{"compound": "La₃Ir₀.₅Nb₀.₅O₇", "space_group": "Cmcm", "system": "random solid solution", "method": "r2SCAN", "E_mix [meV per atom]": -0.2, "symmetric Margules parameter W [eV per shared site]": -0.008, "net spin magnetic moment per atom [μB/atom]": 0.00}